With HSE06, we obtain for a (001)-oriented surface of orthorhombic MnVSbO6 in Pbcn, orthorhombic (terminated by O over O and O, from the bulk band edges) a VBM depth below vacuum of 6.82 eV. With HSE06, we obtain for a substitutional Mg impurity at the Hf site paired with a substitutional Mg impurity at the Hf site in monoclinic hafnia (remark: the host may rearrange around Mg_Hf–Mg_Hf(-1)) a double acceptor level (-1/-2) above E_v of 1.54 eV and a double acceptor level (-1/-2) below E_c of 4.15 eV. Calculations on SrMn7O12 in Im-3 with r2SCAN+U yield a d_NN(Mn–O) of 1.93 Å and a d_NN(Sr–O) of 2.67 Å. With r2SCAN, we obtain for La diffusing interstitially in bixbyite scandia (charge state +3) a migration energy (E_m) for three-dimensional transport of 2.77 eV.